Calculations on a neutral vacant Ta site (VTa) (site 3 of 3) in Ta6NbWC8 (#71) (32-atom cell) with TM yield a DOS near E_F (about ±0.4 eV) of 0.321 states/eV per atom.

With HISS, we obtain for Fe replacing Nb (FeNb) in Nb2C (#164) (1 in 18) a DOS near E_F (about ±0.4 eV) of 0.246 states/eV per atom.

With MS0, we obtain for Ru replacing Al (RuAl) (next to 6 Al and 6 Co) in Co2Al5 (#194) (1 in 20) a DOS near E_F (about ±0.4 eV) of 0.443 states/eV per atom.

With r²SCAN+SOC, we obtain for a neutral vacant Ti site (VTi) (site 2 of 4) in Ti6InBi (#38) (32-atom cell) a DOS near E_F (about ±0.4 eV) of 1.195 states/eV per atom.